DFT-HSE06 gives BaAuBi (space group P63/mmc) a net magnetization of 0.00 μB per atom.
DFT-r2SCAN gives orthorhombic intermetallic Mn$_4$FeAl$_8$ (space group #71) (spin-unpolarized) a volume of 12.6 Å^3/atom.